Calculated properties

[GGA-PBE] Ta3Nb3Fe7 (R3m) (remark: doubtful: it includes the strain energy of another functional's geometry): mixing energy relative to Ta6Fe7 and Nb6Fe7 in the R-3m structure = 0.514 meV/atom